Calculated properties

At the PBEsol level, a neutral O_{i} center in perovskite KMgF3 (#221) (40 atoms/cell) shows a maximum change in position of a host atom of 1.111 Å. According to PBE, the (110) surface of NaC (I41/acd) (4.8 Å film) has a valence band maximum below the vacuum level of 4.6 eV. At the PBE level, the (110) surface plane of Ti2N2O (#36) (thickness t = 15.4 Å) shows a valence band maximum below the vacuum level of 4.6 eV. According to SCAN, an ultrathin sheet of CrCl3 has a valence band maximum below the vacuum level of 7.5 eV. According to PBEsol, a Ba_{Cs} center in vacancy-ordered double perovskite Cs2ZrI6 (dopant: Ba, 25%) (remark: doubtful: the result may have an error that comes from the set-up or the analysis) has a mean distance between the dopant and its 12 nearest neighbours of 3.960 Å. According to LDA, the (110) surface of Ni2GeSi (Pmm2) (9.1 Å film) has a density of states within about 0.2 eV of the Fermi energy of 0.257 states/eV per atom. According to LDA, a neutral F interstitial in CdZnO2 (P-4m2) (32-atom cell, from the pure elements) has an E_f of -0.9 eV. According to PBE+D3, the (0001) surface plane of rh-In2O3 (thickness t = 4.9 Å) has a valence band maximum below the vacuum level of 5.6 eV. In the lab, In2O3 (Ia-3) shows an ionisation energy of 8.15 eV.